{"formula": "monoclinic HfZr₂TaSe₈", "sg": "P2/m", "case": "-2.4% uniaxial strain along [001]", "xc": "PBE+D3(BJ)", "DOS within ~0.4 eV of EF [states/eV per atom]": 0.287, "strain-induced change in total energy [meV atom⁻¹]": 2.596, "stress along the uniaxial loading direction (positive for tension) [GPa]": -1.513}
{"formula": "GeSc4Te7", "sg": "P-3m1", "xc": "LDA", "electron effective mass [m0]": 0.59}